First-principles data

| formula | system | functional | remark | result |
|---|---|---|---|---|
| OH-terminated amorphous HfO2 (6.7 OH nm⁻²) | reaction O-H* + Mo(PhEt)2 → O-Mo(PhEt)(PhEt·H)* (Mo(PhEt)2 = bis(ethylbenzene)molybdenum), 1.19 nm² of surface per supercell | rev-vdW-DF2//r2SCAN+rVV10 | r2SCAN+rVV10 missed its lab check on barriers; a lower path may exist; crowded by its periodic images; one patch of a glass that a learned potential made | activation barrier (from the adsorbed state) 1.59 eV; transition-state energy (relative to the separated reactants) 0.43 eV |
| wurtzite CoO(0001) with 5.7 bridging OH per nm² (a model of cobalt's native oxide), carrying the product of MoOF4 → MoOF3* + F* | H2 adsorbed, A = 1.40 nm², P = 10 Pa | transition-state theory on HSE06-D3(BJ)//r2SCAN+rVV10 | not checked against measurements; the precursor's own reaction is doubtful | log10 of the equilibrium fractional coverage by the intact molecule, ignoring reactions (250 °C) -7.5 |